Simulation summary

According to SevenNet-l3i5 (machine-learned potential), tetragonal Sc-Rh-Au compound Sc5RhAu4 (P4/mmm) has a formation energy from the elements of -0.86 eV/atom.
According to LDA, cubic Ba-Y-Ag compound BaYAg4 (F-43m) (remark: doubtful: it includes the strain energy of another functional's geometry) has a formation energy from the elements of -0.08 eV/atom.